CuBS2 [P21, no. 4] / r²SCAN + spin-orbit coupling (remark: The undoped crystal's own electrons and holes change the coefficient by 10 μV/K or more up to 10¹⁸ per cm³ at 900 K, and the second set's often at heavier doping and lower temperature too. Those values hang on the gap, and on giving electrons and holes the same relaxation time. r2SCAN usually makes a gap too narrow. HSE06 gives these bands a gap of 1.96 eV) / number density of carriers of each sign without doping at 600 K 4.4e+15 cm⁻³ / number density of carriers of each sign without doping at 900 K 3.9e+17 cm⁻³
CaCu2Si2 [I4/mmm, no. 139] / r²SCAN + spin-orbit coupling (remark: The undoped crystal's own electrons and holes change the coefficient by 10 μV/K or more up to 10²¹ per cm³ at 300 K, up to 10²¹ at 600 K and up to 10²¹ at 900 K, and the second set's often at heavier doping and lower temperature too. Those values hang on the overlap, and on giving electrons and holes the same relaxation time. r2SCAN can close a real gap) / number density of carriers of each sign without doping at room temperature 8.8e+21 cm⁻³ / number density of carriers of each sign without doping at 600 K 8.8e+21 cm⁻³ / number density of carriers of each sign without doping at 900 K 8.8e+21 cm⁻³
YbAgBi [P63mc, no. 186] / r²SCAN + spin-orbit coupling (remark: The undoped crystal's own electrons and holes change the coefficient by 10 μV/K or more up to 10²¹ per cm³ at 300 K, up to 10²¹ at 600 K and up to 10²¹ at 900 K, and the second set's often at heavier doping and lower temperature too. Those values, of which some even have their sign reversed, hang on the overlap, and on giving electrons and holes the same relaxation time. r2SCAN can close a real gap) / number density of carriers of each sign without doping at room temperature 6.9e+20 cm⁻³ / number density of carriers of each sign without doping at 600 K 1.3e+21 cm⁻³ / number density of carriers of each sign without doping at 900 K 2e+21 cm⁻³
Cu2HfTe3 [C2/m, no. 12] / HSE06 + spin-orbit coupling / number density of carriers of each sign without doping at room temperature 5.4e+15 cm⁻³ / number density of carriers of each sign without doping at 600 K 7.8e+17 cm⁻³ / number density of carriers of each sign without doping at 900 K 5.5e+18 cm⁻³
Cu3PS4 [Pmn21, no. 31] / r²SCAN + spin-orbit coupling (remark: The undoped crystal's own electrons and holes change the coefficient by 10 μV/K or more up to 10¹⁸ per cm³ at 900 K, and the second set's often at heavier doping and lower temperature too. Those values hang on the gap, and on giving electrons and holes the same relaxation time. r2SCAN usually makes a gap too narrow. HSE06 gives these bands a gap of 2.24 eV) / number density of carriers of each sign without doping at 900 K 6.8e+16 cm⁻³
NbSeBr3 [P2/c] / r²SCAN + spin-orbit coupling (remark: The undoped crystal's own electrons and holes change the coefficient by 10 μV/K or more up to 10¹⁹ per cm³ at 900 K, and the second set's often at heavier doping and lower temperature too. Those values hang on the gap, and on giving electrons and holes the same relaxation time. r2SCAN usually makes a gap too narrow. HSE06 gives these bands a gap of 1.68 eV) / number density of carriers of each sign without doping at 600 K 2.8e+16 cm⁻³ / number density of carriers of each sign without doping at 900 K 1.4e+18 cm⁻³
SrCaZnSbP [Cmc21, no. 36] / HSE06 + spin-orbit coupling / number density of carriers of each sign without doping at room temperature 7.9e+13 cm⁻³ / number density of carriers of each sign without doping at 600 K 8.4e+16 cm⁻³ / number density of carriers of each sign without doping at 900 K 1.1e+18 cm⁻³
Ba2Cu2S3 [C2/m] / r²SCAN + spin-orbit coupling (remark: The undoped crystal's own electrons and holes change the coefficient by 10 μV/K or more up to 10¹⁸ per cm³ at 600 K and up to 10¹⁹ at 900 K, and the second set's often at heavier doping and lower temperature too. Those values, of which some even have their sign reversed, hang on the gap, and on giving electrons and holes the same relaxation time. r2SCAN usually makes a gap too narrow. HSE06 gives these bands a gap of 1.49 eV) / number density of carriers of each sign without doping at 600 K 1.3e+17 cm⁻³ / number density of carriers of each sign without doping at 900 K 2.3e+18 cm⁻³